Computed values

[r²SCAN-D4/SMD//B3LYP-D4] SiF-NH + HF2⁻ reaction (aq, Si–N cleavage, corner site of the Si4(NH)6 cage model of silicon nitride, other corners bearing H), 1 M etchant, 3 more waters treated explicitly, associative channel, distinct from the lowest-lying path found (remark: this method missed its lab check; ωB97M-V's Si-N barriers are far below those from measured etch rates): Gibbs energy barrier at 25 °C (largest rise from the reactants or any minimum reached first) = 56.1 kJ/mol
[ωB97M-V/C-PCM//B3LYP-D4] Zn–O cleavage by HF(aq) in Zn(OH)(H2O)2–OZn(OH)(H2O)2 (In, Ga, Zn or Sn oxide model cluster, e.g. for IGZO or ITO), 3 additional explicit waters, etchant concentration 1 mol/L, via initial coordination of the entering group to the metal (remark: this method missed its lab check; the metal has fewer neighbors than in many solids, so may react far more easily than its film; the metal may hold too few waters; ωB97M-V's barriers on metals are below measured ones; forms with a further bridge, which can be much lower, were left out): Gibbs energy barrier at 25 °C (largest rise from the reactants or any minimum reached first) = 27.0 kJ/mol, log10 of the Eyring rate per bond in s⁻¹ (25 °C, 1 mol/L of etchant) = 8.1
[r²SCAN-D4/SMD//B3LYP-D4] the aqueous cleavage of the Hf-O bond of HfF3-OSi(OH)3 (a cluster model of a silicate of Hf) by HF, 3 further explicit waters, etchant at 1 mol/L, a path on which the metal first binds the new group (remark: this method missed its lab check; the metal has fewer neighbors than in many solids, so may react far more easily than its film; the metal may hold too few waters; ωB97M-V's barriers on metals are below measured ones; forms with a further bridge, which can be much lower, were left out): Gibbs energy barrier at 25 °C (largest rise from the reactants or any minimum reached first) = 41.9 kJ/mol, log10 of the Eyring rate per bond in s⁻¹ (25 °C, 1 mol/L of etchant) = 5.5
[PBE0-D3(BJ)/SMD//B3LYP-D4] aqueous F⁻ attack on cluster-modeled low-k organosilicate (SiF3-CH3) with Si-C bond rupture, 1 M etchant, 3 more waters treated explicitly, associative channel, distinct from the lowest-lying path found (remark: this method missed its lab check; rough, as a constrained structure stands in for a saddle): Gibbs energy barrier at 25 °C (largest rise from the reactants or any minimum reached first) = 126.8 kJ/mol
[DLPNO-CCSD(T)/CBS//B3LYP-D4 plus ωB97M-V/SMD solvation] wet-chemical oxidation by aqueous HO2⁻ of the Ge-H bond in GeF3-H, microsolvated by 3 additional H2O, c(etchant) = 1 mol/L, oxidation in multiple steps (remark: this method missed its lab check; ωB97M-V's barriers for Ge and SiGe are far above those from measured etch rates): Gibbs energy barrier at 25 °C (largest rise from the reactants or any minimum reached first, even off the path) = 119.5 kJ/mol, log10 of the Eyring rate per bond in s⁻¹ (25 °C, 1 mol/L of etchant) = -8.1
[ωB97M-V/SMD//B3LYP-D4] aqueous cleavage of the Si-O bond of Si(OH)2-O in the ring Si(OH)2O(Si(OH)2O)3 (a cluster model of SiO2) by H3PO4, 3 added explicit waters, c(etchant) = 1 mol/L, along the associative path (remark: this method missed its lab check): Gibbs energy barrier at 25 °C (largest rise from the reactants or any minimum reached first) = 63.9 kJ/mol, log10 of the Eyring rate per bond in s⁻¹ (25 °C, 1 mol/L of etchant) = 1.6, log10 of the second-order Eyring rate constant per bond in L mol⁻¹ s⁻¹ (25 °C, dilute limit) = 2.8
[r²SCAN-D4/SMD//B3LYP-D4] the aqueous cleavage of the Si-O bond of Si(OSi(OH)3)(OH)2-OSi(OH)3 (a cluster model of SiO2) by HF with H3O⁺, 3 further explicit waters, etchant at 1 mol/L, its parts already together, associative path (remark: this method missed its lab check): Gibbs energy barrier at 25 °C (largest rise from the reactants or any minimum reached first) = 47.1 kJ/mol, log10 of the Eyring rate per bond in s⁻¹ (25 °C, 1 mol/L of preassociated etchant) = 4.5
[r²SCAN-D4/SMD//B3LYP-D4] reaction SiH(SiH3)2-SiH3 + NH3 (Si-Si cleavage, aqueous, Si cluster model), 1 M etchant, 3 more waters treated explicitly, direct channel with no intermediate adduct, distinct from the lowest-lying path found (remark: this method missed its lab check; rough, as a constrained structure stands in for a saddle): Gibbs energy barrier at 25 °C (largest rise from the reactants or any minimum reached first) = 153.9 kJ/mol